DFT results

Q: What does HSE06 give for monoclinic BaCoSeSO$_{8}$ (Cm, #8)?
A: The computed energy band gap is 4.6 eV.

Task: estimate the r²SCAN result for the (110) surface of tetragonal MoCo$_{3}$Al$_{2}$ (P4/mmm, #123) (slab thickness = 5.8 Å).
Answer: computed energy band gap 0.0 eV

Task: estimate the HISS result for MnFe2Ga (Immm).
Answer: computed energy band gap 0.0 eV

Task: estimate the LDA result for a two-dimensional crystal of monoclinic NbTi$_{2}$Te$_{6}$ (C2/m, #12) (1-layer-thick film).
Answer: computed energy band gap 0.0 eV

Task: estimate the HSE06 result for the (101) surface of Ca5PdAg4 (P4/mmm) (3.5 Å film).
Answer: computed energy band gap 0.0 eV

Q: What does HSE06 give for the (11$\bar{2}$0) surface of rhombohedral SrCuBi (R3m, #160) (slab thickness = 6.9 Å)?
A: The computed energy band gap is 0.4 eV.

Task: estimate the PBEsol result for the (100) surface of La3PdGe3 (Imm2) (10.6 Å film).
Answer: computed energy band gap 0.0 eV

Task: estimate the HSE12s result for the (001) surface of orthorhombic CdHgTe$_{2}$ (Pnma, #62) (slab thickness = 6.0 Å).
Answer: computed energy band gap 1.1 eV

Q: What does HSE06 give for the (001) surface of Nb2MoGe6 (C222) (13.4 Å film)?
A: The computed energy band gap is 0.0 eV.

Task: estimate the PBEsol result for a (110)-oriented film of MgSc$_{3}$In$_{2}$ (~8 Å thick).
Answer: computed energy band gap 0.0 eV

Task: estimate the PBEsol result for monoclinic Ta$_{4}$TiVO$_{12}$ (Cm, #8).
Answer: computed energy band gap 0.0 eV

Task: estimate the AM05 result for YLuH2O2S2 (Pm).
Answer: computed energy band gap 2.6 eV

Task: estimate the PBEsol result for the (110) surface of Rb5Cl4I (C2/m) (13.4 Å film).
Answer: computed energy band gap 3.8 eV

Q: What does N12 give for a (110)-oriented film of TaRh$_{2}$Al (~10 Å thick, outermost Al replaced by In)?
A: The computed energy band gap is 0.0 eV.

Q: What does HSE12 give for monoclinic Ag$_{2}$N$_{2}$C$_{2}$SO (Pm, #6)?
A: The computed energy band gap is 3.6 eV.

Q: What does r²SCAN+D4 give for orthorhombic Bi$_{2}$AlGaO$_{6}$ (Pcc2, #27)?
A: The computed energy band gap is 2.6 eV.